amorphous InGaZnO$_4$, Ga atom (neighbours O at 1.86, 1.90 and 1.90 Å; H at 1.54 Å; nearest metal Ga at 3.16 Å; 1.54 Å from the defect) at an O vacancy holding one H (charge -1; as H on metal; the missing O was bonded to 1 In and 2 Ga; nearest metals Ga at 1.5 Å, Zn at 1.6 Å, Zn at 2.3 Å, Ga at 2.5 Å and Ga at 3.0 Å) by HSE06 on r²SCAN geometries (remark: such values missed their lab check; a learned potential made the glass; metals trap two of the electrons, and in HSE06 such forms are almost never as stable as charge +1) => quadrupole coupling C_Q of ⁷¹Ga -27.7 MHz, field-gradient asymmetry η 0.34